We ran r²SCAN on SbTaV2 (space group Ama2, #40) and found that its modulus of elasticity in shear is 87.5 GPa, its elastic modulus (E) is 226 GPa, its ν is 0.29, its volumetric mass density is 10.5 g/cm³, its modulus of hydrostatic compression is 177 GPa and its universal anisotropy index (5G_V/GR + KV/KR − 6) is 0.52.
When Cu2SSe2Zr (space group C2/m, #12) is calculated with r²SCAN, the modulus of elasticity in shear is 23.9 GPa, the elastic modulus (E) is 62.6 GPa, the ν is 0.31, the volumetric mass density is 5.50 g/cm³, the modulus of hydrostatic compression is 50.3 GPa and the universal anisotropy index (5G_V/GR + KV/KR − 6) is 0.79.
We ran r²SCAN on MnPd5Cu4 (space group P4/mmm) and found that its modulus of elasticity in shear is 51.4 GPa, its elastic modulus (E) is 140 GPa, its ν is 0.36, its volumetric mass density is 10.3 g/cm³, its modulus of hydrostatic compression is 167 GPa and its universal anisotropy index (5G_V/GR + KV/KR − 6) is 4.9.
When PdAg2Au8 (space group C2/m) is calculated with r²SCAN, the modulus of elasticity in shear is 27.5 GPa, the elastic modulus (E) is 77.6 GPa, the ν is 0.41, the volumetric mass density is 16.7 g/cm³, the modulus of hydrostatic compression is 147 GPa and the universal anisotropy index (5G_V/GR + KV/KR − 6) is 0.97.
When As3NaO12Sn2 (space group R-3c, #167) is calculated with r²SCAN, the modulus of elasticity in shear is 46.3 GPa, the elastic modulus (E) is 120 GPa, the ν is 0.30, the volumetric mass density is 4.22 g/cm³, the modulus of hydrostatic compression is 95.7 GPa and the universal anisotropy index (5G_V/GR + KV/KR − 6) is 0.27.
We ran r²SCAN on SrCuGa2Si (space group Imm2) and found that its modulus of elasticity in shear is 48.1 GPa, its elastic modulus (E) is 118 GPa, its ν is 0.23, its volumetric mass density is 5.61 g/cm³, its modulus of hydrostatic compression is 72.8 GPa and its universal anisotropy index (5G_V/GR + KV/KR − 6) is 0.06.
When La4AsSe3 (space group Cmmm) is calculated with r2SCAN+rVV10, the modulus of elasticity in shear is 39.7 GPa, the elastic modulus (E) is 101 GPa, the ν is 0.27, the volumetric mass density is 6.33 g/cm³, the modulus of hydrostatic compression is 74.2 GPa and the universal anisotropy index (5G_V/GR + KV/KR − 6) is 2.1.
We ran r²SCAN on langasite-type Ge2La3O14SbZn3 and found that its modulus of elasticity in shear is 38.8 GPa, its elastic modulus (E) is 105 GPa, its ν is 0.35, its volumetric mass density is 5.83 g/cm³, its modulus of hydrostatic compression is 116 GPa and its universal anisotropy index (5G_V/GR + KV/KR − 6) is 0.37.
When LiGaCl3 (space group Pnma) is calculated with r²SCAN, the modulus of elasticity in shear is 10.8 GPa, the elastic modulus (E) is 27.5 GPa, the ν is 0.28, the volumetric mass density is 2.69 g/cm³, the modulus of hydrostatic compression is 20.7 GPa and the universal anisotropy index (5G_V/GR + KV/KR − 6) is 0.09.
We ran r2SCAN+rVV10 on Ba8PdRh3 (space group R-3m, #166) and found that its modulus of elasticity in shear is 6.6 GPa, its elastic modulus (E) is 16.8 GPa, its ν is 0.28, its volumetric mass density is 5.04 g/cm³, its modulus of hydrostatic compression is 10.2 GPa and its universal anisotropy index (5G_V/GR + KV/KR − 6) is 2.0.
We ran r²SCAN on Ti5CrGa2 (space group P-4m2) and found that its modulus of elasticity in shear is 65.7 GPa, its elastic modulus (E) is 165 GPa, its ν is 0.26, its volumetric mass density is 5.64 g/cm³, its modulus of hydrostatic compression is 115 GPa and its universal anisotropy index (5G_V/GR + KV/KR − 6) is 0.09.
When InLa4Ru (space group F-43m, #216) is calculated with r²SCAN, the modulus of elasticity in shear is 18.3 GPa, the elastic modulus (E) is 49.1 GPa, the ν is 0.34, the volumetric mass density is 7.11 g/cm³, the modulus of hydrostatic compression is 51.3 GPa and the universal anisotropy index (5G_V/GR + KV/KR − 6) is 0.00.